DFT results

According to hybrid DFT (HSE06), ZrGeO4 (#65) has a theoretical band gap of 3.1 eV.
At the r2SCAN+SOC level, Ga7NSb6 (#119) shows a theoretical band gap of 0.0 eV.
At the hybrid DFT (HSE06) level, Cu2TlAlS4 (I-42m) shows a theoretical band gap of 1.0 eV.
At the hybrid DFT (HSE06) level, MgLaCuP2 (#156) (biaxially strained by -0.8% in the (11-20) plane) shows a theoretical band gap of 1.1 eV.